Within r2SCAN meta-GGA, PdGe2 [Pnnm] is found to have a resistivity times mean free path along worst axis of 17.3 ×10⁻¹⁶ Ω m².
Within r²SCAN+rVV10, Rb4TeSe [P4/mmm] is found to have a field gradient Vzz (Se) of -1.12 ×10²¹ V/m² and a field gradient's asymmetry (Se) of 0.00.